| compound | symmetry | case | theory | remark | result |
|---|---|---|---|---|---|
| intermetallic V5Pt4Pd | P4/mmm | - | r2SCAN | - | formation energy from the elements -0.5 eV per atom |
| Tl2PtCl4Br2 | I4/mmm | substitutional antimony impurity at the platinum site (Sb_Pt), 1-in-4 replacement | WC | doubtful: it includes the strain energy of another functional's geometry | ΔE_sub -0.5 eV |
| intermetallic HfPd2Au6 | - | (100)-oriented film, slab thickness of about 12 Å, indexed in the ordered cell, Au atoms nearest the surface replaced with Hg | HSE06 | - | vacuum work function 4.2 eV |
| MgNi4Ag4 | I4/mmm | - | SevenNet-l3i5 (machine-learned potential) | - | bulk elastic modulus 117 GPa |
| Ta2PdSe6 | C2/m | - | r2SCAN+rVV10 | - | density of states N(E) averaged over approximately EF ± 0.4 eV 0.152 states/eV per atom |
| V2TaNb2C5 | C2/m | (110) surface, 11.6 Å film | SG4 | - | vacuum work function 4.1 eV |
| Ag2Al2SSe3 | C2 | (100) surface, 10.8 Å film | SCAN | - | E_vac − E_CBM 4.4 eV |
| Ba3Pd2Ge4 | C2/m | - | r2SCAN | - | shortest interatomic distance 2.478 Å |